Calculated properties

1. Nb5Se4 in I4/m, tetragonal, Nb 3d, reference: niobium, in space group 229: DFT (r2SCAN) binding energy from the Fermi level 203.46 eV, binding energy shift 1.16 eV, initial state part of the shift 1.29 eV, screening part of the shift -0.12 eV
2. Mo2Sr5N7 in P-1, triclinic, mobile electrons: r2SCAN + SOC Seebeck coefficient at 300 K (doping 1e+18 per cm³) -588 μV/K, Seebeck coefficient at 300 K (doping 1e+19 per cm³) -391 μV/K, Seebeck coefficient at 300 K (doping 1e+20 per cm³) -206 μV/K, Seebeck coefficient at 300 K (doping 1e+21 per cm³) -61 μV/K
3. Mg4TeSe2S in P-4m2, tetragonal, valence-band holes: HSE06 + SOC highest power factor over relaxation time (300 K) 30 ×10¹⁰ W/(m K² s), highest power factor over relaxation time (600 K) 49 ×10¹⁰ W/(m K² s), highest power factor over relaxation time (900 K) 57 ×10¹⁰ W/(m K² s)
4. Ir4BaS8 in C2/m, monoclinic, valence-band holes: HSE06 + SOC Seebeck coefficient at 900 K (doping 1e+18 per cm³) 778 μV/K, Seebeck coefficient at 900 K (doping 1e+19 per cm³) 581 μV/K, Seebeck coefficient at 900 K (doping 1e+20 per cm³) 384 μV/K, Seebeck coefficient at 900 K (doping 1e+21 per cm³) 198 μV/K